We ran PBE+D3(BJ) on Cd3SSeTe (Cm) (Cm order with 57% unlike pairs) and found that its energy measured from that of the Cm ordering with an unlike-pair fraction of 71% is 1.805 meV atom⁻¹.

When InGaAlAs3 (Pmn21) is calculated with PET-OMAD-S (machine-learned potential), the energy measured from that of the Cm ordering with an unlike-pair fraction of 71% is -1.357 meV atom⁻¹.

We ran PBE on CdHgZnTe3 (Cm) (Cm order with 57% unlike pairs) and found that its energy measured from that of the Cm ordering with an unlike-pair fraction of 71% is -0.350 meV atom⁻¹.

When InGaAlN3 (#8) (ordered Cm structure with 57% unlike-atom pairs) is calculated with MACE-MPA-0 (machine-learned potential), the energy measured from that of the Cm ordering with an unlike-pair fraction of 71% is 4.188 meV atom⁻¹.

When InGaAlSb3 (Cc) is calculated with PBE+D3(BJ) (remark: doubtful: it includes the strain energy of another functional's geometry), the energy measured from that of the Cm ordering with an unlike-pair fraction of 71% is -1.356 meV atom⁻¹.

When InGaAlP3 (#8) (ordered Cm structure with 57% unlike-atom pairs) is calculated with PET-OMAD-S+D3(BJ) (machine-learned potential), the energy measured from that of the Cm ordering with an unlike-pair fraction of 71% is 9.029 meV atom⁻¹.